First-principles data

Within DFT (PBE), nickel antimonide sulfide(001) surface (P213) (8.9 Å thick film) is found to have a nearest-neighbor distance averaged over all atoms of 2.372 angstrom, a slab thickness between the outermost nuclei of 7.533 angstrom and a shortest interatomic distance of 2.262 angstrom.
hafnium indium carbide MAX phase was studied in DFT (PBE), where its average volume per atom equals 17.8 Å3/atom.
Within r2SCAN+D3(BJ), Mg2SnBr6 (C2/m) is found to have a me* of 1.17 m_e.
NiAuSn8(010) surface (C222) (22.8 Å thick film) was studied in DFT (PBEsol) (remark: doubtful), where its density of states within about 0.2 eV of the Fermi energy equals 0.432 states/eV per atom.
A (001) slab of stishovite (silicon dioxide) (4.0 Å thick film) was studied in DFT (PBEsol), where its nearest-neighbor distance averaged over all atoms equals 1.659 angstrom, its slab thickness between the outermost nuclei equals 2.946 angstrom and its shortest interatomic distance equals 1.632 angstrom.
Within r2SCAN+D3(BJ), a 2D sheet of HfZrSn2S8 (Pm) (2L) is found to have a me* of 0.69 m_e.
Within r2SCAN meta-GGA, FePt2Ni (C2/m) is found to have an average volume per atom of 13.5 Å3/atom.
The (001) surface of AuSb2 (Pa-3) (13.3 Å film) was studied in DFT (PBEsol), where its electron work function equals 4.47 eV.
Within HSE06@PBE, B1 sodium fluoride(001) surface (9.4 Å thick film) is found to have an ionization potential of 8.62 eV.
Within DFT (PBEsol), neutral antisite copper on the indium sublattice in alpha-copper indium selenide (cell size N_atoms = 32) is found to have an avg. 1NN radial relaxation around the defect (+ outward, − inward) of -0.200 angstrom and a largest atomic shift in the host crystal of 0.206 angstrom.
Sr2ZrTiO6(100) surface (I4/m) (11.2 Å thick film) was studied in DFT (PBE), where its ionization potential equals 5.80 eV.
Within r2SCAN meta-GGA, Cl substituting for S in Zr2CS MAX phase (P63/mmc) (1 in 8) is found to have a substitution energy E_sub of 1.29 eV.